With WC, we obtain for AgAuPb8 intermetallic (C222, No. 21) (remark: doubtful: it includes the strain energy of another functional's geometry) an energy of mixing ΔE_mix (reference states: AuPb4 and AgPb4, both in space group Ccce) of 0.427 meV atom⁻¹.